Simulation summary

Th2N2BrCl (space group P4mm), m/n superlattice, m = 1, n = 1 by PET-MAD-S 1.6 (machine-learned potential) => bulk modulus K 63 GPa
W2ZrHfN4 (space group P-3m1), m/n superlattice, m = 2, n = 2 by SevenNet-0 (machine-learned potential) => mean atomic volume 10.8 Å³/atom
Al2In2AsPSb2 (space group Pmm2), m/n superlattice, m = 2, n = 2 by DFT (PBE) => mean interatomic distance between phosphorus and its 4 nearest neighbouring atoms 2.550 Å
Zr2GeSiO8 (space group Pm) by SevenNet-0 (machine-learned potential) => mean atomic volume 11.0 Å³/atom
SnCsP (space group P63mc) by LAK => electron band mass 0.18 m_0
AlBiO3 (space group R3m) by DFT (PBEsol) => lattice constant a 5.355 Å, unit cell dimension c 6.703 Å, ρ 8.497 g/cc, mean distance to the closest neighbouring atom 1.946 Å, mean interatomic distance between aluminum and its 6 nearest neighbouring atoms 1.914 Å [measured: AlBiO3 (perovskite, R3c): density = 8.201 g/cm³ (from unit-cell volume)]
Sn3S2Se (space group P-3m1) by DFT-LDA (remark: doubtful: it includes the strain energy of another functional's geometry) => formation enthalpy -0.46 eV/atom
tetragonal BaO2 (space group I4/mmm) by DFT (PBE) => bulk modulus K 67 GPa [measured: bulk modulus = 105 GPa]